First-principles data

r2SCAN on HSE06 geometries predicts that the complex formed by N incorporated on the As sublattice and a Ga-on-As antisite defect in zinc-blende GaAs (charge 0, spin 1, about Cs symmetry, nucleus: As with 4 Ga at 2.45 to 2.47 Å, 4.02 Å from the atom with the most spin, mean of 2 alike, the higher in isotropic coupling's size of 2 such) (remark: the ground state is unsure) has an arsenic-75 quadrupolar coupling constant C_Q of 20.8 MHz and a spin density integrated over the atom's Voronoi cell of 0.052 electrons.